YSc5 (space group Cm) by r2SCAN -> mean Bader charge on scandium atoms 0.06 e
Zr$_{2}$Pd$_{3}$In (space group No. 164) by r2SCAN -> mean Bader charge on zirconium atoms 1.69 e, mean Bader charge on palladium atoms -1.19 e, mean Bader charge on indium atoms 0.18 e
Mn3SeI7 (space group P3m1) by r2SCAN+U+rVV10 -> mean Bader charge on manganese atoms 1.19 e, mean Bader charge on selenium atoms -0.64 e, mean Bader charge on iodine atoms -0.42 e
CaLaMg2Au4 (space group P4/mmm) by r2SCAN -> mean Bader charge on calcium atoms 1.40 e, mean Bader charge on lanthanum atoms 1.56 e, mean Bader charge on magnesium atoms 1.49 e, mean Bader charge on gold atoms -1.48 e
Ti$_{2}$Ta$_{5}$Nb (space group No. 139) by r2SCAN -> mean Bader charge on titanium atoms 0.97 e, mean Bader charge on tantalum atoms -0.38 e, mean Bader charge on niobium atoms -0.02 e
monoclinic red prussiate of potash (space group No. 14) by r2SCAN -> mean Bader charge on potassium atoms 0.89 e, mean Bader charge on iron atoms 1.22 e, mean Bader charge on carbon atoms 0.82 e, mean Bader charge on nitrogen atoms -1.47 e
Fr2RaP2O6 (space group R-3m) by r2SCAN -> mean Bader charge on francium atoms 0.89 e, mean Bader charge on radium atoms 1.72 e, mean Bader charge on phosphorus atoms 3.02 e, mean Bader charge on oxygen atoms -1.59 e
Au$_{2}$RhIn (space group No. 119) by r2SCAN -> mean Bader charge on gold atoms -0.35 e, mean Bader charge on rhodium atoms -0.22 e, mean Bader charge on indium atoms 0.92 e
GdAgSi (space group No. 189) by r2SCAN -> mean Bader charge on gadolinium atoms 1.52 e, mean Bader charge on silver atoms -0.46 e, mean Bader charge on silicon atoms -1.06 e
GaV2O6 (space group Cm) by r2SCAN+U -> mean Bader charge on gallium atoms 2.05 e, mean Bader charge on vanadium atoms 2.25 e, mean Bader charge on oxygen atoms -1.09 e
KSn$_{2}$(PO$_{4}$)$_{3}$ (space group No. 167) by r2SCAN -> mean Bader charge on potassium atoms 0.90 e, mean Bader charge on tin atoms 2.80 e, mean Bader charge on phosphorus atoms 3.92 e, mean Bader charge on oxygen atoms -1.52 e
TiFe$_{2}$P$_{2}$ (space group No. 164) by r2SCAN -> mean Bader charge on titanium atoms 1.52 e, mean Bader charge on iron atoms 0.38 e, mean Bader charge on phosphorus atoms -1.14 e
Zn$_{2}$(SeO$_{4}$)(TeO$_{3}$) (space group No. 4) by r2SCAN -> mean Bader charge on zinc atoms 1.42 e, mean Bader charge on tellurium atoms 2.40 e, mean Bader charge on selenium atoms 2.97 e, mean Bader charge on oxygen atoms -1.17 e
Mg$_{2}$ScO$_{2}$(PO$_{4}$) (space group No. 15) by r2SCAN -> mean Bader charge on magnesium atoms 1.76 e, mean Bader charge on scandium atoms 2.13 e, mean Bader charge on phosphorus atoms 3.90 e, mean Bader charge on oxygen atoms -1.59 e
Fe$_{5}$Pt$_{4}$ (space group No. 139) by r2SCAN -> mean Bader charge on iron atoms 0.61 e, mean Bader charge on platinum atoms -0.77 e
La$_{3}$SbAs (space group No. 62) by r2SCAN+rVV10 -> mean Bader charge on lanthanum atoms 1.23 e, mean Bader charge on antimony atoms -1.81 e, mean Bader charge on arsenic atoms -1.87 e